Computed values

trigonal Ca3Cd2Hg [P-3m1] was studied in DFT-LDA, where its ΔHf equals -0.5 eV/atom.
Within DFT (r2SCAN), tetragonal In3AlP4 [P-4m2] is found to have a ΔHf of -0.5 eV/atom.
hexagonal TiTaAg2 [P-6m2] was studied in r2SCAN+SOC (remark: doubtful: it includes the strain energy of another functional's geometry), where its ΔHf equals 0.3 eV/atom.
tetragonal AlIn2P2As [I-4m2] was studied in DFT-LDA, where its ΔHf equals -0.3 eV/atom.
Within optB88-vdW, CdZn2SSe2 [I-4m2] is found to have a ΔHf of -0.8 eV/atom.
zircon-type ZrSiO4 was studied in DFT-LDA, where its ΔHf equals -3.6 eV/atom. In the lab, it shows a formation enthalpy of -2033.4 kJ/mol (zircon, 298 K).
Within PET-OMAD-S (machine-learned potential), hexagonal MgCd5 [P-62m] (remark: doubtful: it relaxed to a cell whose proportions differ from the given one's by over 8%) is found to have a ΔHf of 0.0 eV/atom.
Within DFT (PBEsol), tetragonal ZrVC2 [P4/mmm] is found to have a ΔHf of -0.5 eV/atom.
Within PBEsol+D3, hexagonal KZnP [P63/mmc] is found to have a ΔHf of -0.5 eV/atom.
Within MACE-MPA-0 (machine-learned potential), TaTiW2 [P4/mmm] is found to have a ΔHf of 0.0 eV/atom.
Within DFT (PBEsol), trigonal YScAlN3 [P3m1] is found to have a ΔHf of -1.6 eV/atom.
Within DFT (PBEsol), tetragonal Ga2BAs2Sb [I-4m2] is found to have a ΔHf of 0.1 eV/atom.